Calculated properties

Calculations on CaAsP2 (P-1) with r2SCAN yield a mean atomic volume of 21.6 Å³ per atom.